Relaxed structures from a DFT study of Zn on Si's site next to interstitial O in Si (Fd-3m)

They can include metastable forms and reference structures, such as a clean host or a free molecule. Learned potentials proposed many of the starting structures, and made any amorphous part.

A periodic cell (OSi215Zn, charge -2), relaxed in HSE06:
217
Lattice="16.3327 0 0 0 0 16.3327 0 -16.3327 0" pbc="T T T"
Si 0.677 -15.651 0.669
Si 6.124 -15.656 0.696
Si 11.554 -15.646 0.701
Si 3.386 -12.945 0.665
Si 8.841 -12.929 0.683
Si 14.287 -12.922 0.687
Si 0.677 -10.21 0.677
Si 6.119 -10.213 0.674
Si 11.568 -10.205 0.683
Si 3.404 -7.494 0.667
Si 8.847 -7.485 0.677
Si 14.29 -7.481 0.679
Si 0.683 -4.774 0.685
Si 6.129 -4.767 0.668
Si 11.57 -4.76 0.677
Si 3.403 -2.042 0.673
Si 8.833 -2.043 0.699
Si 14.296 -2.031 0.673
Si 4.75 -14.292 2.042
Si 15.652 -14.292 2.04
Si 2.037 -11.578 2.035
Si 7.48 -11.57 2.041
Si 12.927 -11.567 2.048
Si 4.762 -8.852 2.036
Si 15.647 -8.864 2.024
Si 10.206 -8.845 2.042
Si 2.044 -6.14 2.031
Si 7.488 -6.124 2.038
Si 12.927 -6.121 2.04
Si 4.771 -3.404 2.026
Si 10.213 -3.4 2.045
Si 15.651 -3.403 2.036
Si 2.039 -0.68 2.034
Si 12.931 -0.679 2.044
Si 10.199 -14.287 2.054
Si 7.487 -0.677 2.053
Si 3.391 -15.654 3.409
Si 8.849 -15.653 3.409
Si 14.295 -15.654 3.408
Si 0.677 -12.934 3.407
Si 6.119 -12.935 3.4
Si 11.57 -12.931 3.41
Si 3.404 -10.221 3.394
Si 8.847 -10.211 3.402
Si 14.29 -10.209 3.406
Si 0.688 -7.526 3.362
Si 6.128 -7.491 3.396
Si 11.57 -7.484 3.403
Si 3.418 -4.775 3.379
Si 8.852 -4.764 3.401
Si 14.291 -4.763 3.399
Si 0.684 -2.045 3.397
Si 6.133 -2.047 3.393
Si 11.576 -2.042 3.409
Si 2.044 -8.857 4.748
Si 15.648 -6.191 4.696
Si 2.059 -3.42 4.734
Si 4.782 -0.684 4.742
Si 2.027 -14.297 4.783
Si 7.488 -14.292 4.758
Si 12.934 -14.293 4.773
Si 4.76 -11.578 4.763
Si 10.208 -11.57 4.768
Si 15.647 -11.573 4.769
Si 7.488 -8.85 4.763
Si 12.927 -8.847 4.767
Si 4.77 -6.13 4.757
Si 10.214 -6.121 4.767
Si 7.493 -3.402 4.761
Si 12.943 -3.394 4.775
Si 10.211 -0.678 4.766
Si 15.66 -0.685 4.768
Si 0.717 -4.881 6.007
Si 6.134 -15.652 6.114
Si 11.579 -15.666 6.129
Si 3.4 -12.932 6.132
Si 8.849 -12.936 6.125
Si 14.3 -12.942 6.142
Si 0.683 -10.203 6.114
Si 6.129 -10.22 6.121
Si 11.57 -10.21 6.128
Si 3.418 -7.509 6.112
Si 8.852 -7.486 6.123
Si 14.291 -7.488 6.124
Si 6.136 -4.77 6.118
Si 11.577 -4.758 6.13
Si 3.437 -2.057 6.087
Si 14.323 -2.052 6.143
Si 8.851 -2.041 6.127
Si 0.669 -15.663 6.155
Si 15.716 -3.551 7.337
Si 2.116 -0.682 7.446
Si 4.778 -14.299 7.476
Si 10.212 -14.294 7.488
Si 15.637 -14.298 7.537
Si 2.029 -11.561 7.478
Si 7.49 -11.572 7.487
Si 12.929 -11.569 7.493
Si 4.771 -8.862 7.483
Si 15.651 -8.852 7.484
Si 10.213 -8.843 7.487
Si 2.059 -6.154 7.468
Si 7.493 -6.127 7.485
Si 12.943 -6.112 7.493
Si 4.78 -3.41 7.478
Si 10.215 -3.396 7.492
Si 7.486 -0.68 7.486
Si 12.945 -0.67 7.505
Si 0.856 -2.278 8.61
Si 3.413 -15.622 8.845
Si 6.123 -12.926 8.845
Si 3.403 -10.214 8.845
Si 8.833 -10.189 8.845
Si 0.684 -7.49 8.842
Si 6.133 -7.495 8.84
Si 11.576 -7.479 8.846
Si 3.437 -4.8 8.831
Si 8.851 -4.76 8.847
Si 14.323 -4.744 8.836
Si 8.845 -15.649 8.851
Si 14.168 -15.557 8.905
Si 0.707 -12.929 8.852
Si 11.519 -12.883 8.856
Si 14.296 -10.214 8.856
Si 6.121 -2.036 8.851
Si 11.574 -2.033 8.854
O 15.908 -1.583 9.304
Si 2.033 -14.301 10.201
Si 7.479 -14.288 10.211
Si 12.851 -14.197 10.248
Si 4.771 -11.56 10.217
Si 15.649 -11.587 10.215
Si 10.174 -11.534 10.216
Si 2.039 -8.853 10.208
Si 7.487 -8.835 10.21
Si 12.931 -8.843 10.208
Si 4.782 -6.146 10.204
Si 10.211 -6.121 10.209
Si 15.66 -6.12 10.202
Si 2.116 -3.441 10.205
Si 7.486 -3.401 10.207
Si 12.945 -3.382 10.217
Si 4.75 -0.679 10.209
Si 10.208 -0.672 10.216
Si 15.418 -0.467 10.421
Si 3.397 -12.939 11.526
Si 6.114 -15.651 11.569
Zn 0.694 -15.621 11.599
Si 11.541 -15.627 11.593
Si 8.828 -12.916 11.575
Si 14.276 -12.908 11.616
Si 0.677 -10.218 11.569
Si 6.124 -10.191 11.564
Si 11.554 -10.187 11.575
Si 3.391 -7.479 11.567
Si 8.849 -7.478 11.567
Si 14.295 -7.48 11.567
Si 6.134 -4.774 11.568
Si 11.579 -4.758 11.554
Si 0.669 -4.733 11.557
Si 3.413 -2.043 11.598
Si 8.845 -2.037 11.571
Si 14.168 -1.983 11.663
Si 4.736 -14.297 12.923
Si 10.181 -14.273 12.947
Si 15.633 -14.283 12.938
Si 2.031 -11.599 12.92
Si 7.467 -11.561 12.935
Si 12.91 -11.541 12.934
Si 4.75 -8.846 12.928
Si 10.199 -8.833 12.933
Si 15.652 -8.848 12.928
Si 2.027 -6.105 12.923
Si 7.488 -6.129 12.928
Si 12.934 -6.115 12.927
Si 4.778 -3.411 12.922
Si 10.212 -3.399 12.927
Si 15.637 -3.35 12.922
Si 2.033 -0.687 12.919
Si 7.479 -0.677 12.932
Si 12.851 -0.64 13.023
Si 3.397 -15.694 14.281
Si 8.828 -15.646 14.304
Si 14.276 -15.604 14.313
Si 0.635 -12.93 14.29
Si 6.103 -12.937 14.284
Si 11.564 -12.921 14.3
Si 3.386 -10.222 14.275
Si 8.841 -10.205 14.291
Si 14.287 -10.201 14.299
Si 0.677 -7.48 14.286
Si 6.119 -7.488 14.285
Si 11.57 -7.477 14.289
Si 3.4 -4.756 14.288
Si 8.849 -4.762 14.284
Si 14.3 -4.745 14.278
Si 0.707 -2.035 14.292
Si 6.123 -2.042 14.294
Si 11.52 -2.031 14.337
Si 2.031 -14.3 15.621
Si 4.75 -11.573 15.648
Si 2.037 -8.852 15.642
Si 4.76 -6.125 15.642
Si 10.208 -6.12 15.65
Si 15.647 -6.119 15.648
Si 7.49 -3.4 15.648
Si 15.649 -0.673 15.633
Si 7.467 -14.285 15.66
Si 12.91 -14.286 15.679
Si 10.201 -11.564 15.656
Si 15.656 -11.56 15.66
Si 7.48 -8.846 15.651
Si 12.927 -8.839 15.653
Si 2.029 -3.409 15.659
Si 12.929 -3.395 15.651
Si 4.771 -0.67 15.66
Si 10.174 -0.671 15.686

A periodic cell (OSi215Zn), relaxed in HSE06:
217
Lattice="16.3327 0 0 0 0 16.3327 0 -16.3327 0" pbc="T T T"
Si 6.125 -15.652 0.66
Si 11.562 -15.655 0.686
Si 0.688 -15.649 0.686
Si 3.432 -12.917 0.687
Si 8.849 -12.931 0.679
Si 14.295 -12.922 0.686
Si 0.693 -10.179 0.687
Si 6.132 -10.207 0.683
Si 11.57 -10.21 0.679
Si 3.403 -7.478 0.683
Si 8.847 -7.493 0.683
Si 14.291 -7.486 0.66
Si 0.68 -4.761 0.679
Si 6.118 -4.764 0.683
Si 11.557 -4.792 0.687
Si 8.818 -2.054 0.687
Si 3.401 -2.041 0.679
Si 14.288 -2.049 0.686
Si 4.799 -14.284 2.031
Si 10.204 -14.291 2.042
Si 15.659 -14.285 2.039
Si 7.494 -11.57 2.045
Si 12.931 -11.564 2.042
Si 2.061 -11.55 2.03
Si 10.209 -8.854 2.045
Si 4.768 -8.843 2.04
Si 15.659 -8.811 2.031
Si 12.923 -6.16 2.031
Si 2.041 -6.117 2.045
Si 7.482 -6.128 2.04
Si 4.756 -3.401 2.045
Si 10.189 -3.421 2.03
Si 15.652 -3.407 2.042
Si 2.046 -0.68 2.042
Si 7.45 -0.687 2.031
Si 12.924 -0.687 2.039
Si 8.81 -15.656 3.367
Si 14.291 -15.652 3.389
Si 3.44 -15.648 3.367
Si 0.699 -12.912 3.377
Si 6.144 -12.928 3.415
Si 11.575 -12.936 3.404
Si 3.412 -10.198 3.409
Si 8.855 -10.216 3.409
Si 14.295 -10.171 3.367
Si 0.682 -7.467 3.415
Si 6.125 -7.486 3.405
Si 11.568 -7.504 3.415
Si 3.395 -4.755 3.409
Si 8.837 -4.773 3.409
Si 14.287 -4.801 3.367
Si 11.551 -2.059 3.377
Si 0.675 -2.036 3.404
Si 6.106 -2.043 3.415
Si 2.097 -14.274 4.699
Si 15.669 -11.514 4.699
Si 12.913 -3.458 4.699
Si 10.153 -0.697 4.699
Si 7.5 -14.296 4.777
Si 12.939 -14.3 4.759
Si 4.778 -11.562 4.767
Si 10.219 -11.579 4.772
Si 7.49 -8.851 4.762
Si 12.935 -8.861 4.777
Si 2.049 -8.833 4.767
Si 4.759 -6.12 4.762
Si 10.201 -6.139 4.767
Si 15.647 -6.11 4.777
Si 2.031 -3.392 4.772
Si 7.472 -3.409 4.767
Si 4.749 -0.675 4.777
Si 15.644 -0.672 4.759
Si 11.515 -15.697 6.038
Si 0.735 -15.607 6.038
Si 14.337 -12.876 6.038
Si 14.246 -2.096 6.038
Si 6.125 -15.652 6.13
Si 3.412 -12.923 6.118
Si 8.88 -12.948 6.146
Si 0.688 -10.198 6.118
Si 6.141 -10.208 6.132
Si 11.588 -10.241 6.146
Si 3.403 -7.47 6.132
Si 8.847 -7.502 6.132
Si 14.291 -7.486 6.13
Si 6.109 -4.763 6.132
Si 11.562 -4.773 6.118
Si 0.662 -4.73 6.146
Si 3.369 -2.023 6.146
Si 8.838 -2.049 6.118
Si 15.825 -14.118 7.323
Si 12.758 -0.853 7.323
Si 4.765 -14.286 7.486
Si 10.257 -14.337 7.487
Si 7.506 -11.581 7.488
Si 12.976 -11.617 7.487
Si 2.075 -11.535 7.484
Si 10.22 -8.867 7.488
Si 4.778 -8.833 7.482
Si 15.658 -8.846 7.486
Si 2.029 -6.104 7.488
Si 7.472 -6.139 7.482
Si 12.925 -6.125 7.486
Si 4.744 -3.39 7.488
Si 10.175 -3.436 7.484
Si 15.606 -3.354 7.487
Si 7.485 -0.686 7.486
Si 1.993 -0.634 7.487
Zn 14.291 -15.652 8.019
Si 8.856 -15.662 8.845
Si 3.394 -15.642 8.845
Si 0.731 -12.88 8.849
Si 6.132 -12.931 8.848
Si 3.427 -10.184 8.843
Si 14.301 -10.216 8.845
Si 0.68 -7.478 8.848
Si 11.57 -7.493 8.848
Si 8.823 -4.787 8.843
Si 14.282 -4.755 8.845
Si 11.519 -2.091 8.849
Si 6.118 -2.041 8.848
Si 11.762 -13.123 8.865
Si 8.907 -10.268 8.855
Si 6.125 -7.486 8.852
Si 3.343 -4.703 8.855
Si 0.488 -1.849 8.865
O 14.291 -15.653 10.064
Si 2.049 -14.275 10.212
Si 7.494 -14.298 10.203
Si 10.318 -11.679 10.188
Si 4.772 -11.562 10.205
Si 15.668 -11.561 10.212
Si 7.513 -8.874 10.198
Si 12.937 -8.855 10.203
Si 2.049 -8.838 10.205
Si 4.737 -6.098 10.198
Si 10.201 -6.133 10.205
Si 15.646 -6.116 10.203
Si 7.477 -3.409 10.205
Si 12.914 -3.41 10.212
Si 1.932 -3.293 10.188
Si 4.755 -0.674 10.203
Si 10.201 -0.696 10.212
Si 13.105 -14.466 10.46
Si 15.478 -0.506 10.46
Si 6.125 -15.652 11.564
Si 11.532 -15.711 11.649
Si 0.718 -15.592 11.649
Si 3.411 -12.919 11.573
Si 8.87 -12.945 11.558
Si 14.351 -12.893 11.649
Si 0.692 -10.199 11.573
Si 6.136 -10.207 11.565
Si 11.584 -10.231 11.558
Si 3.403 -7.475 11.565
Si 8.846 -7.497 11.565
Si 14.291 -7.486 11.564
Si 6.114 -4.764 11.565
Si 11.558 -4.772 11.573
Si 0.666 -4.741 11.558
Si 8.839 -2.053 11.573
Si 14.232 -2.079 11.649
Si 3.38 -2.027 11.558
Si 4.771 -14.286 12.928
Si 2.051 -11.559 12.938
Si 7.504 -11.571 12.914
Si 10.211 -8.865 12.914
Si 4.772 -8.839 12.921
Si 15.657 -8.84 12.928
Si 2.039 -6.107 12.914
Si 7.478 -6.132 12.921
Si 12.926 -6.132 12.928
Si 4.746 -3.4 12.914
Si 10.199 -3.412 12.938
Si 7.479 -0.685 12.928
Si 10.194 -14.294 12.956
Si 15.688 -14.255 13.018
Si 12.933 -11.555 12.956
Si 15.649 -3.416 12.956
Si 2.056 -0.677 12.956
Si 12.894 -0.716 13.018
Si 8.838 -15.664 14.301
Si 14.291 -15.652 14.316
Si 3.412 -15.64 14.301
Si 0.714 -12.896 14.348
Si 6.14 -12.927 14.28
Si 11.572 -12.933 14.301
Si 3.415 -10.196 14.288
Si 8.851 -10.212 14.286
Si 14.304 -10.198 14.301
Si 0.683 -7.471 14.28
Si 6.125 -7.486 14.293
Si 11.567 -7.501 14.28
Si 3.399 -4.76 14.286
Si 8.835 -4.776 14.288
Si 14.279 -4.773 14.301
Si 11.536 -2.075 14.348
Si 0.678 -2.038 14.301
Si 6.11 -2.044 14.28
Si 7.49 -14.291 15.648
Si 4.78 -11.562 15.642
Si 12.93 -8.851 15.648
Si 2.048 -8.831 15.642
Si 7.489 -8.85 15.649
Si 4.761 -6.121 15.649
Si 10.202 -6.141 15.642
Si 15.653 -6.121 15.648
Si 7.47 -3.409 15.642
Si 4.76 -0.681 15.648
Si 2.066 -14.283 15.678
Si 12.929 -14.289 15.668
Si 10.208 -11.569 15.652
Si 15.66 -11.545 15.678
Si 2.042 -3.403 15.652
Si 12.922 -3.426 15.678
Si 10.184 -0.688 15.678
Si 15.654 -0.682 15.668

A periodic cell (OSi215Zn, charge -1, net moment 1 μB), relaxed in HSE06:
217
Lattice="16.3327 0 0 0 0 16.3327 0 -16.3327 0" pbc="T T T"
Si 6.125 -15.652 0.657
Si 11.562 -15.656 0.683
Si 0.688 -15.648 0.683
Si 3.432 -12.917 0.684
Si 8.85 -12.931 0.676
Si 14.295 -12.923 0.683
Si 0.694 -10.178 0.684
Si 6.132 -10.208 0.68
Si 11.57 -10.211 0.676
Si 3.403 -7.478 0.68
Si 8.847 -7.493 0.68
Si 14.291 -7.486 0.657
Si 0.68 -4.761 0.676
Si 6.117 -4.764 0.68
Si 11.556 -4.794 0.684
Si 8.817 -2.055 0.684
Si 3.4 -2.041 0.676
Si 14.287 -2.049 0.683
Si 4.8 -14.284 2.029
Si 10.204 -14.292 2.04
Si 15.659 -14.285 2.037
Si 7.494 -11.571 2.043
Si 12.931 -11.565 2.04
Si 2.061 -11.55 2.028
Si 10.209 -8.855 2.043
Si 4.768 -8.843 2.038
Si 15.66 -8.811 2.029
Si 12.923 -6.161 2.029
Si 2.04 -6.117 2.043
Si 7.482 -6.129 2.038
Si 4.756 -3.401 2.043
Si 10.189 -3.422 2.028
Si 15.652 -3.407 2.04
Si 2.046 -0.68 2.04
Si 7.45 -0.688 2.029
Si 12.924 -0.687 2.037
Si 8.81 -15.657 3.365
Si 14.291 -15.652 3.387
Si 3.44 -15.648 3.365
Si 0.699 -12.912 3.375
Si 6.144 -12.929 3.414
Si 11.575 -12.936 3.402
Si 3.413 -10.198 3.408
Si 8.856 -10.217 3.407
Si 14.295 -10.171 3.365
Si 0.682 -7.467 3.414
Si 6.125 -7.486 3.404
Si 11.568 -7.505 3.414
Si 3.394 -4.755 3.408
Si 8.837 -4.774 3.408
Si 14.287 -4.801 3.365
Si 11.551 -2.06 3.375
Si 0.675 -2.036 3.402
Si 6.106 -2.043 3.414
Si 2.098 -14.274 4.697
Si 15.67 -11.514 4.697
Si 12.913 -3.459 4.697
Si 10.152 -0.698 4.697
Si 7.501 -14.297 4.776
Si 12.939 -14.3 4.758
Si 4.779 -11.562 4.766
Si 10.219 -11.58 4.77
Si 7.491 -8.852 4.761
Si 12.935 -8.862 4.776
Si 2.049 -8.832 4.766
Si 4.759 -6.12 4.761
Si 10.201 -6.14 4.766
Si 15.647 -6.11 4.776
Si 2.031 -3.392 4.771
Si 7.471 -3.41 4.766
Si 4.749 -0.675 4.776
Si 15.644 -0.672 4.758
Si 11.514 -15.698 6.037
Si 0.736 -15.607 6.037
Si 14.337 -12.875 6.037
Si 14.246 -2.097 6.037
Si 6.125 -15.652 6.129
Si 3.413 -12.923 6.118
Si 8.881 -12.949 6.147
Si 0.688 -10.198 6.118
Si 6.142 -10.208 6.132
Si 11.588 -10.243 6.147
Si 3.403 -7.469 6.132
Si 8.847 -7.503 6.132
Si 14.291 -7.486 6.129
Si 6.108 -4.764 6.132
Si 11.562 -4.774 6.118
Si 0.662 -4.729 6.147
Si 3.368 -2.023 6.147
Si 8.837 -2.049 6.118
Si 15.825 -14.119 7.321
Si 12.758 -0.853 7.321
Si 4.765 -14.286 7.486
Si 10.257 -14.337 7.487
Si 7.507 -11.581 7.488
Si 12.976 -11.619 7.487
Si 2.075 -11.536 7.483
Si 10.22 -8.868 7.488
Si 4.779 -8.832 7.482
Si 15.658 -8.846 7.486
Si 2.03 -6.104 7.488
Si 7.471 -6.14 7.482
Si 12.925 -6.126 7.486
Si 4.743 -3.391 7.488
Si 10.174 -3.436 7.483
Si 15.606 -3.353 7.487
Si 7.485 -0.686 7.486
Si 1.992 -0.635 7.487
Zn 14.291 -15.653 8.019
Si 8.856 -15.662 8.845
Si 3.394 -15.642 8.845
Si 0.73 -12.881 8.848
Si 6.133 -12.931 8.848
Si 3.427 -10.184 8.843
Si 14.301 -10.217 8.845
Si 0.68 -7.478 8.848
Si 11.57 -7.494 8.848
Si 8.823 -4.788 8.843
Si 14.281 -4.755 8.845
Si 11.52 -2.091 8.848
Si 6.117 -2.041 8.848
Si 11.762 -13.123 8.867
Si 8.907 -10.268 8.857
Si 6.125 -7.486 8.854
Si 3.343 -4.704 8.857
Si 0.488 -1.849 8.867
O 14.291 -15.652 10.062
Si 2.049 -14.275 10.212
Si 7.495 -14.298 10.203
Si 10.318 -11.679 10.186
Si 4.773 -11.562 10.204
Si 15.669 -11.563 10.212
Si 7.512 -8.873 10.196
Si 12.937 -8.856 10.203
Si 2.049 -8.838 10.204
Si 4.737 -6.099 10.196
Si 10.201 -6.134 10.204
Si 15.646 -6.116 10.203
Si 7.477 -3.41 10.204
Si 12.914 -3.41 10.212
Si 1.931 -3.293 10.186
Si 4.755 -0.674 10.203
Si 10.201 -0.697 10.212
Si 13.104 -14.465 10.458
Si 15.479 -0.507 10.458
Si 6.125 -15.652 11.563
Si 11.533 -15.711 11.649
Si 0.717 -15.593 11.649
Si 3.412 -12.919 11.572
Si 8.872 -12.946 11.557
Si 14.35 -12.894 11.649
Si 0.692 -10.199 11.572
Si 6.137 -10.207 11.564
Si 11.585 -10.233 11.557
Si 3.404 -7.474 11.564
Si 8.846 -7.498 11.564
Si 14.291 -7.486 11.563
Si 6.113 -4.765 11.564
Si 11.558 -4.773 11.572
Si 0.665 -4.739 11.557
Si 8.838 -2.053 11.572
Si 14.232 -2.078 11.649
Si 3.378 -2.026 11.557
Si 4.772 -14.286 12.927
Si 2.052 -11.559 12.937
Si 7.505 -11.572 12.912
Si 10.211 -8.866 12.912
Si 4.772 -8.839 12.919
Si 15.657 -8.839 12.926
Si 2.039 -6.106 12.912
Si 7.478 -6.133 12.92
Si 12.925 -6.133 12.927
Si 4.745 -3.4 12.912
Si 10.198 -3.413 12.937
Si 7.478 -0.686 12.926
Si 10.196 -14.296 12.956
Si 15.689 -14.254 13.017
Si 12.935 -11.557 12.956
Si 15.648 -3.415 12.956
Si 2.054 -0.676 12.956
Si 12.893 -0.718 13.017
Si 8.837 -15.665 14.298
Si 14.291 -15.652 14.314
Si 3.413 -15.639 14.298
Si 0.715 -12.896 14.346
Si 6.14 -12.927 14.278
Si 11.573 -12.934 14.299
Si 3.416 -10.195 14.286
Si 8.851 -10.212 14.284
Si 14.304 -10.198 14.298
Si 0.684 -7.471 14.278
Si 6.125 -7.486 14.291
Si 11.566 -7.501 14.278
Si 3.399 -4.76 14.284
Si 8.834 -4.777 14.286
Si 14.278 -4.774 14.298
Si 11.535 -2.076 14.346
Si 0.677 -2.038 14.299
Si 6.11 -2.045 14.278
Si 7.489 -14.291 15.646
Si 4.781 -11.562 15.64
Si 7.489 -8.85 15.647
Si 12.93 -8.85 15.646
Si 2.048 -8.83 15.64
Si 4.761 -6.122 15.647
Si 10.201 -6.142 15.64
Si 15.653 -6.122 15.646
Si 7.469 -3.41 15.64
Si 4.761 -0.681 15.646
Si 2.066 -14.283 15.676
Si 12.929 -14.29 15.666
Si 10.208 -11.569 15.65
Si 15.661 -11.545 15.676
Si 2.042 -3.403 15.65
Si 12.922 -3.427 15.676
Si 10.184 -0.689 15.676
Si 15.653 -0.682 15.666

A periodic cell (OSi215Zn), relaxed in HSE06:
217
Lattice="16.3327 0 0 0 0 16.3327 0 -16.3327 0" pbc="T T T"
Si 0.68 -15.659 0.673
Si 11.592 -15.658 0.663
Si 6.125 -15.65 0.681
Si 3.394 -12.929 0.67
Si 8.854 -12.932 0.672
Si 14.299 -12.946 0.659
Si 0.676 -10.235 0.653
Si 6.125 -10.21 0.679
Si 11.57 -10.216 0.672
Si 3.396 -7.488 0.692
Si 8.845 -7.49 0.681
Si 14.289 -7.507 0.683
Si 0.681 -4.77 0.685
Si 6.114 -4.768 0.694
Si 11.568 -4.772 0.686
Si 3.404 -2.045 0.687
Si 8.837 -2.044 0.703
Si 14.295 -2.047 0.676
Si 4.757 -14.289 2.034
Si 10.225 -14.293 2.02
Si 15.656 -14.294 2.035
Si 2.041 -11.567 2.036
Si 7.49 -11.57 2.034
Si 12.938 -11.577 2.021
Si 10.209 -8.852 2.036
Si 15.656 -8.857 2.032
Si 4.764 -8.847 2.042
Si 7.481 -6.129 2.043
Si 12.931 -6.137 2.04
Si 10.2 -3.41 2.039
Si 15.654 -3.405 2.043
Si 2.04 -0.681 2.042
Si 7.471 -0.68 2.047
Si 12.94 -0.683 2.039
Si 2.039 -6.119 2.057
Si 4.755 -3.403 2.057
Si 3.399 -15.649 3.401
Si 8.848 -15.646 3.374
Si 14.298 -15.649 3.406
Si 0.68 -12.927 3.397
Si 6.119 -12.924 3.39
Si 11.575 -12.93 3.387
Si 3.396 -10.197 3.4
Si 8.845 -10.207 3.398
Si 14.289 -10.205 3.382
Si 0.67 -7.475 3.413
Si 6.118 -7.482 3.406
Si 11.564 -7.488 3.4
Si 3.388 -4.751 3.429
Si 8.838 -4.765 3.403
Si 14.285 -4.766 3.398
Si 0.677 -2.038 3.407
Si 6.117 -2.039 3.413
Si 11.55 -2.038 3.38
Si 7.497 -14.281 4.736
Si 15.651 -11.549 4.741
Si 12.889 -3.415 4.726
Si 10.189 -0.676 4.738
Si 2.04 -14.288 4.763
Si 12.927 -14.286 4.756
Si 4.761 -11.559 4.753
Si 10.214 -11.567 4.75
Si 2.039 -8.831 4.769
Si 7.481 -8.845 4.76
Si 12.931 -8.848 4.751
Si 4.759 -6.117 4.771
Si 10.196 -6.129 4.759
Si 15.645 -6.098 4.791
Si 2.026 -3.38 4.796
Si 7.483 -3.4 4.768
Si 4.763 -0.668 4.769
Si 15.651 -0.685 4.774
Si 0.668 -15.631 6.136
Si 6.156 -15.644 6.104
Si 11.532 -15.641 6.093
Si 3.411 -12.922 6.117
Si 8.841 -12.916 6.108
Si 14.288 -12.897 6.092
Si 0.681 -10.203 6.119
Si 6.114 -10.195 6.121
Si 11.568 -10.203 6.116
Si 3.388 -7.46 6.137
Si 8.838 -7.485 6.124
Si 14.285 -7.491 6.122
Si 6.123 -4.759 6.129
Si 11.553 -4.77 6.118
Si 3.412 -2.026 6.149
Si 8.853 -2.042 6.12
Si 14.203 -2.023 6.07
Si 0.647 -4.702 6.187
Si 10.193 -14.276 7.469
Si 4.852 -14.229 7.451
Si 15.631 -14.245 7.453
Si 2.047 -11.563 7.479
Si 12.925 -11.561 7.477
Si 7.499 -11.539 7.473
Si 4.755 -8.831 7.485
Si 10.2 -8.849 7.478
Si 15.654 -8.845 7.483
Si 12.889 -6.163 7.474
Si 2.026 -6.092 7.509
Si 7.483 -6.121 7.488
Si 4.776 -3.388 7.5
Si 10.212 -3.4 7.488
Si 15.444 -3.404 7.484
Si 7.5 -0.674 7.48
Si 12.88 -0.648 7.455
Si 2.166 -0.529 7.493
O 16.061 -2.306 8.582
Si 14.223 -15.566 8.749
Si 3.548 -15.56 8.838
Si 8.855 -15.646 8.843
Si 0.689 -12.932 8.83
Si 6.169 -12.892 8.846
Si 11.529 -12.896 8.832
Si 3.404 -10.201 8.843
Si 8.837 -10.185 8.844
Si 14.295 -10.212 8.841
Si 6.117 -7.475 8.849
Si 8.853 -4.768 8.847
Si 11.573 -2.039 8.85
Si 0.677 -7.481 8.851
Si 11.55 -7.509 8.851
Si 14.203 -4.818 8.865
Si 3.412 -4.739 8.862
Si 6.152 -2.037 8.851
Si 1.096 -1.67 9.218
Si 2.113 -14.268 10.165
Si 7.506 -14.279 10.206
Si 12.882 -14.269 10.155
Si 4.776 -11.558 10.2
Si 15.659 -11.58 10.197
Si 10.192 -11.543 10.201
Si 2.04 -8.846 10.207
Si 7.471 -8.842 10.208
Si 12.94 -8.849 10.206
Si 10.189 -6.15 10.213
Si 4.763 -6.119 10.221
Si 15.651 -6.114 10.204
Si 7.5 -3.409 10.214
Si 12.88 -3.434 10.24
Si 4.816 -0.668 10.22
Si 10.207 -0.682 10.206
Zn 15.278 -0.596 10.293
Si 2.166 -3.396 10.359
Si 0.877 -15.832 11.389
Si 14.303 -12.982 11.521
Si 11.581 -15.664 11.557
Si 6.161 -15.639 11.582
Si 3.427 -12.918 11.568
Si 8.861 -12.924 11.571
Si 0.68 -10.215 11.562
Si 6.125 -10.207 11.571
Si 11.592 -10.226 11.563
Si 3.399 -7.487 11.572
Si 8.847 -7.514 11.575
Si 14.298 -7.483 11.572
Si 0.668 -4.752 11.59
Si 6.156 -4.784 11.577
Si 11.532 -4.795 11.58
Si 8.855 -2.045 11.575
Si 3.548 -2.051 11.661
Si 14.223 -2.139 11.655
Si 15.684 -14.449 12.772
Si 4.777 -14.291 12.93
Si 10.222 -14.3 12.921
Si 2.04 -11.583 12.919
Si 7.49 -11.571 12.928
Si 12.96 -11.607 12.91
Si 4.757 -8.855 12.932
Si 10.225 -8.869 12.928
Si 15.656 -8.853 12.927
Si 7.497 -6.153 12.94
Si 2.04 -6.125 12.933
Si 12.927 -6.132 12.935
Si 10.193 -3.42 12.945
Si 7.506 -0.682 12.942
Si 4.852 -3.437 12.992
Si 15.631 -3.435 12.976
Si 2.113 -0.723 12.953
Si 12.882 -0.734 12.952
Si 14.303 -15.7 14.239
Si 0.678 -13.02 14.201
Si 3.427 -15.653 14.303
Si 8.861 -15.65 14.297
Si 6.13 -12.928 14.292
Si 11.584 -12.942 14.279
Si 3.394 -10.218 14.292
Si 8.854 -10.216 14.289
Si 14.299 -10.23 14.275
Si 0.68 -7.491 14.294
Si 6.119 -7.498 14.297
Si 11.575 -7.502 14.291
Si 3.411 -4.771 14.299
Si 8.841 -4.78 14.305
Si 14.288 -4.797 14.324
Si 0.689 -2.058 14.288
Si 11.529 -2.056 14.325
Si 6.169 -2.042 14.329
Si 2.04 -14.302 15.638
Si 12.96 -14.311 15.614
Si 4.764 -11.571 15.65
Si 10.218 -11.58 15.641
Si 15.663 -11.623 15.598
Si 12.938 -8.867 15.644
Si 15.659 -0.692 15.641
Si 7.49 -14.293 15.65
Si 2.041 -8.852 15.653
Si 7.49 -8.855 15.651
Si 4.761 -6.135 15.662
Si 10.214 -6.138 15.654
Si 15.651 -6.147 15.672
Si 2.047 -3.409 15.658
Si 7.499 -3.416 15.682
Si 12.925 -3.411 15.66
Si 4.776 -0.689 15.663
Si 10.192 -0.687 15.678
